DFT results

ZrSi4C5 (I-4)
functional: HSE06
remark: without LO-TO splitting
highest optical phonon frequency at Γ: 823 cm^-1